Within r2SCAN, an O atom (neighbours Ga at 1.88 Å (which has 4 O), Ga at 1.89 Å (3 O), Ga at 1.92 Å (4 O); 2.89 Å from the defect) at an O vacancy (charge +1; the missing O was bonded to 3 Ga; nearest metals Ga at 1.8 Å, Ga at 1.8 Å, Ga at 1.9 Å, Ga at 3.4 Å and Ga at 3.5 Å) in Ga2O3 in the amorphous phase (remark: not checked against measurements; a learned potential made the glass; this form is never the stable one in HSE06) is found to have an isotropic component of the ¹⁷O hyperfine tensor of -61.0 MHz, a ¹⁷O hyperfine principal value (smallest in magnitude) of -48.2 MHz, an intermediate-magnitude ¹⁷O A-tensor principal component of -48.4 MHz and a principal ¹⁷O HFCC (largest in magnitude) of -86.4 MHz.
Within rev-vdW-DF2, the band of the Si-O stretch of O bonded to Hf and Si (the lower in wavenumber of 2 such; one mode per cell) at the reacting site after the step O-H* + O-Hf(NEtMe)3* → (O)2Hf(NEtMe)2* + HNEtMe (earlier: Hf(NEtMe)4 binds at O-H and loses NEtMe as HNEtMe) on OH-terminated amorphous SiO2 (4.1 OH nm⁻²) (slab model with a cell area of 1.5 nm²) (remark: one small patch, and a learned potential made the glass; the product may have lower forms) is found to have an avg. bond length (stretching bonds) of 1.624 Å.